Computed values

MACE-MPA-0 (machine-learned potential) gives YbGdCu4 in I-4m2 (remark: doubtful) an energy of mixing from YbCu2 and GdCu2 in the Fd-3m structure of -3.189 meV/atom.